P substituting for Ni at the coincidence interface of NiAl(110) with two sheets of graphene, one solute atom per 1.04 nm², matched at 9:20 surface cells, rotated by 30°, graphene strained by 0.8% and -1.2% / rev-vdW-DF2 (remark: not checked against measurements; an idealized interface, with no sites tried inside the graphene) / segregation energy from a substitutional site in bulk NiAl (negative if bound) (most stable site) -1.72 eV
substitutional Mn on the Ni sublattice at the Σ7 (321)/[-111] STGB in CsCl-type NiAl, 1 solute atom per 0.92 nm² / RPBE (remark: not checked against measurements) / segregation energy from a substitutional site in bulk NiAl (negative if bound) (most stable site) -0.35 eV